First-principles data

LDA predicts that the (10-11) surface of ScCr6Ge6 (space group P6/mmm) (11.5 Å film) (remark: doubtful: it includes the strain energy of another functional's geometry) has a surface energy σ of 2.05 J m⁻². HSE06 gives Sc₃BC₃ (space group P4/mmm, #123) a DOS within ~0.2 eV of EF of 0.172 states/eV per atom.